RPBE gives antifluorite dipotassium monoxide (space group Fm-3m, cubic) a calculated energy band gap of 1.66 eV.